First-principles data

- C18H10F3NO6S4 (P-1, triclinic), at 2 gigapascals: HSE06+D3(BJ) (remark: doubtful: the cell isn't fully relaxed) lowest optical phonon at the zone centre (negative if imaginary) 22.96 cm⁻¹
- Hf3MgN4 (I4/mmm, tetragonal), ε = +2.25% along [001], all other strain components zero: r2SCAN computed band gap 0.00 eV
- Pt3Ni3Mg2 (Pmmm): PBEsol (remark: without LO-TO splitting) highest zone-center phonon frequency 345 cm⁻¹
- Bi3Sb2Se2 (C2/m): PBEsol volume 31.1 Å³ per atom
- Ba2O9SrZr3 (Pm, monoclinic), in the unit cell of Ba2SrTi3O9: PBEsol mean distance to the nearest neighbour 2.113 Å, mean distance from the Zr site to its 6 nearest neighbours 1.983 Å
- Ag2CdSe3SnTe (Ama2, orthorhombic): PBEsol volume 28.6 Å³ per atom
- PSnF7 (P-1): evGW0@PBEsol computed smallest direct gap 8.291 eV
- AgAl3Mn2 (P4/mmm, tetragonal), ε_[001] = -4.5%, uniaxial: PBEsol energy relative to the unstrained cell 4.070 meV/atom, uniaxial stress, positive in tension -1.795 GPa
- InAl4BAs6 (Cm), on the lattice of InAl4BP6: HSE06 computed smallest direct gap 1.026 eV, median energy of the optical transitions 5.564 eV
- ordered Sr0.5Ca0.5As2 (C2/m, monoclinic): HISS+SOC density of states within about 0.2 eV of the Fermi level 0.228 states/eV per atom
- CuSe2Sr (Cmcm, orthorhombic), +1.2% biaxial strain parallel to (001): SevenNet-l3i5 (machine-learned potential) volume 27.2 Å³ per atom
- In2AsP (Pmn21): r2SCAN density 5.146 g/cm³, mean distance to the nearest neighbour 2.578 Å